DFT results

With r2SCAN+SOC, we obtain for W substituting for Nb (site 2 of 2) in Ti2Si3Nb2C7 (space group Cm) (1 in 6) a N(E) within ~0.4 eV of E_F of 0.291 states/eV per atom.
Calculations on the point defect Ti_{Ta} (4-fold site) in triclinic Ta₃Si (space group P1, no. 1) (1 in 24) with r2SCAN yield a N(E) within ~0.4 eV of E_F of 0.614 states/eV per atom.